Simulation summary

With r2SCAN, we obtain for W8NiIr11Co12 (Cmm2) a unit-cell parameter a of 8.546 angstrom, a b-axis length of 10.72 angstrom and a unit cell dimension c of 9.150 angstrom.
Calculations on the (010) surface of HfNiP (Pnma) (5.5 Å film) with TM (remark: doubtful: it includes the strain energy of another functional's geometry) yield a surface energy per unit area of 2.5 J m-2.
With PBEsol, we obtain for a Mg2Pd3Sn2(11-20) slab (R3m) (6.7 Å film) a surface energy per unit area of 1.1 J m-2.
Calculations on a ScTa2Ru(0 1 0) slab (Immm) (4.5 Å film) with r2SCAN yield an electronic DOS in a window of about ±0.2 eV centered on the Fermi energy of 1.141 states/eV per atom.
With r²SCAN+SOC, we obtain for Ag5Sn (R32) a cell volume per atom of 18 Å^3/atom.
Calculations on Hf3ZrPd2 (P4mm) with PET-OMAD-S (machine-learned potential) yield a cell volume per atom of 19 Å^3/atom.
Calculations on neutral antisite As on the Sc sublattice (As_Sc) in ScAsTe (P4/nmm) (24-atom cell, from the pure elements) with r2SCAN (remark: doubtful) yield a defect formation energy of 4.7 eV.
With PBEsol, we obtain for a (10-10) thin film of Cu7Zn2 (about 12 Å thick, with Ni for the outermost Cu) a theoretical energy gap of 0.0 eV.